Computed values

We ran SCAN+rVV10 on a BiScZr(100) slab in P4/nmm (d_slab = 10.6 Å) (remark: doubtful: it includes the strain energy of another functional's geometry) and found that its E_surf is 1.48 J m⁻².
When Cl substituting for Si in C40 CrSi2 in P6222 (1 in 18) is calculated with r2SCAN, the unit-cell edge length a is 4.398 angstrom, the c lattice constant is 6.394 angstrom, the mean dopant–neighbour distance over the 10 closest atoms is 2.593 angstrom and the relative change in volume per atom is 2.777 %.
When a Si4TiV(001) slab in C2/m (d_slab = 21.2 Å) is calculated with r2SCAN, the DOS near EF (about ±0.2 eV) is 0.389 states/eV per atom.
When an atomically thin sheet of BaBi2O4 in R-3m (layer count 1) is calculated with HSE06+D3, the cleaving energy is 0.21 J m⁻².
When Tl_{Sn} (next to 2 Ge, 1 Si and 1 Sn) in Ge3Si2Sn3 in Pm (1 in every 12 substituted) is calculated with LDA (remark: doubtful: it includes the strain energy of another functional's geometry), the energy of substitution is 1.06 eV.
When V_{Ru}^{0} (14-fold site) in Hf3Ru4Ta in P4/mmm (32-site supercell, all Δμ = 0 relative to the elemental phases) is calculated with HSE06 (remark: doubtful: it includes the strain energy of another functional's geometry), the E_form is 2.03 eV.
When GaRhSr in P4/nmm is calculated with PET-MAD-S 1.6 (machine-learned potential), the E_f is -0.70 eV atom⁻¹.
When SrNi4P2 in Cmmm is calculated with HSE06, the computed energy gap is 0.00 eV.
When a Na3NbSe4(001) slab in I-43m (d_slab = 11.0 Å) is calculated with PBEsol, the computed smallest valence-to-conduction band gap at the same k-point is 1.389 eV.
When Al substituting for Ge (10-fold site) in HfTi3Ge2Si6 in C2 (1 in 6) is calculated with r2SCAN+SOC, the DOS near EF (about ±0.4 eV) is 0.351 states/eV per atom.
When a Cd4HgSeTe4(010) slab in Imm2 (d_slab = 11.4 Å) is calculated with HSE06, the computed energy gap is 1.52 eV.
We ran HSE06 on a (100)-cut slab of PtZn3 (ca. 8 Å thick, outermost platinum exchanged for palladium) and found that its computed energy gap is 0.00 eV.
We ran HSE06 on Cd2Hg2SSe3 in R3m and found that its computed maximum gap around the Fermi energy is 0.489 eV and its computed highest occupied to lowest unoccupied eigenvalue gap is 0.489 eV.
When Mo_{Al} (site 3 of 3) in Al5W in P6_322 (1 in every 30 substituted) is calculated with r2SCAN, the unit-cell edge length a is 4.870 angstrom, the c lattice constant is 8.857 angstrom, the mean dopant–neighbour distance over the 12 closest atoms is 2.773 angstrom and the relative change in volume per atom is 0.120 %.
When Cu3In2Pd4 in C2/m is calculated with PBEsol, the DOS near EF (about ±0.4 eV) is 0.371 states/eV per atom, the Voigt–Reuss–Hill shear modulus is 41.57 GPa, the Young's modulus (Voigt–Reuss–Hill average) is 114.8 GPa, the highest Gamma-point phonon wavenumber of the calculated cell is 208.9 cm-1, the Hill-averaged Poisson ratio is 0.380 and the polycrystalline P-wave velocity is 4.494 km s⁻¹.
When a Mo4Nb5(110) slab in I4/mmm (d_slab = 13.6 Å) is calculated with SevenNet-l3i5 (machine-learned potential), the E_surf is 2.18 J m⁻².